Calculated properties

* K2Ti2O5 (Fdd2): r2SCAN+U density 2.50 g/cm³
* tetragonal Cs<sub>2</sub>AgMnCl<sub>6</sub> (I4/mmm): r2SCAN+U density 3.94 g/cm³, energy above competing phases 3 meV/atom, states at Fermi level 0.12 per eV per atom
* Na3Hg2 (P42/mnm), no spin: PBE density 5.41 g/cm³, cohesive energy 0.95 eV/atom, states at Fermi level 0.43 per eV per atom [experiment: Na3Hg2 (Na3Hg2 type, P42/mnm): density 5.66 g/cm³ (X-ray density from lattice parameters)]
* cubic K<sub>2</sub>CoPdF<sub>6</sub> (Fm-3m): r2SCAN+U density 4.10 g/cm³
* monoclinic NaZr<sub>2</sub>VF<sub>11</sub> (C2/m): r2SCAN+U density 3.55 g/cm³, energy above competing phases -6 meV/atom
* cubic La<sub>2</sub>MgZrO<sub>6</sub> (Fm-3m): r2SCAN density 6.24 g/cm³, energy above competing phases 168 meV/atom, cohesive energy 6.67 eV/atom
* V8O7F2 (R-3m): r2SCAN+U+rVV10 density 5.28 g/cm³, energy above competing phases 26 meV/atom
* hexagonal Nd<sub>5</sub>Fe<sub>4</sub>Ni<sub>15</sub>B<sub>6</sub> (P6/mmm): r2SCAN density 8.23 g/cm³, energy above competing phases 75 meV/atom, states at Fermi level 0.64 per eV per atom
* orthorhombic VFeB (Cmcm): r2SCAN density 6.58 g/cm³, energy above competing phases 50 meV/atom, cohesive energy 5.74 eV/atom
* orthorhombic Sr<sub>3</sub>SnSe<sub>4</sub> (Cmc2<sub>1</sub>): r2SCAN+rVV10 density 4.80 g/cm³, energy above competing phases 5 meV/atom, cohesive energy 4.42 eV/atom
* hexagonal Na<sub>3</sub>ThCl<sub>6</sub>F (P6<sub>3</sub>mc): r2SCAN+rVV10 density 3.57 g/cm³, energy above competing phases 37 meV/atom, cohesive energy 4.20 eV/atom
* triclinic Al<sub>2</sub>Ge<sub>2</sub>O<sub>5</sub>(OH)<sub>4</sub> (P1): r2SCAN+rVV10 density 3.36 g/cm³, energy above competing phases 50 meV/atom, cohesive energy 4.99 eV/atom